Calculated properties

Q: What does G0W0@ωB97X-D3(BJ)//ωB97X-D3(BJ) give for gaseous RhCp(vtms)(CO) (name: carbonyl(cyclopentadienyl)(vinyltrimethylsilane)rhodium) (remark: not checked against measurements)?
A: The binding energy of occupied level 31 (counted from the highest, with levels of like energy grouped) is 34.1 eV.